DFT results

formula & symmetry & system & theory & remark & result \\
\hline
trigonal V$_3$(BO$_3$)$_2$ & P$\bar{3}$1c & - & HSE & - & cell volume per atom 9.7 Å³ per atom \\
trigonal TaNbInC & P$\bar{3}$m1 & - & r²SCAN & - & magnetization M 0.00 μB/atom \\
orthorhombic nickel phosphate & Cmce & ion: Cu, by: interstitial, directions: 1 & a learned potential (on structures that it relaxed and DFT didn't) & - & lowest barrier to long-range interstitial Cu migration from a machine-learned interatomic potential 1.68 eV \\
monoclinic Cu$_2$W$_4$O$_{13}$ & Cc & element: Cu, temperature: 600, vacancies: 0 & PET-MAD corrected by r2SCAN, by classical dynamics & from a line fitted to a curved Arrhenius plot, from simulated cells that differ widely & activation energy for Cu diffusion in the perfect crystal from MD with a DFT-corrected potential 0.11 eV \\
AcGaN2 & Pmmn & - & r²SCAN & - & formation energy -0.90 eV/atom \\
MoOs3Al2 & P-3m1 & - & r²SCAN & - & magnetization M 0.00 μB/atom \\
Zn8Ta7O24(NSO3) & Pm & - & GGA-PBEsol & - & computed bandgap energy 2.90 eV \\
monoclinic silver metasilicate(001) surface & C2/c & - & r²SCAN & - & specific surface energy 0.54 J/m^2 \\